## gaseous Er(iPr-guan)3, from the crystal with space group P-1, 2 formula units per primitive cell
rev-vdW-DF2 results
lowest harmonic vibrational wavenumber: 32 cm⁻¹

## gaseous LiC10H28NOSi2, the monomer of Li2(hmds)2(C4H10O)2 (C4H10O has SMILES CCOCC), from the crystal with space group P-4n2, 2 formula units per primitive cell
rev-vdW-DF2 results
lowest harmonic vibrational wavenumber: 9 cm⁻¹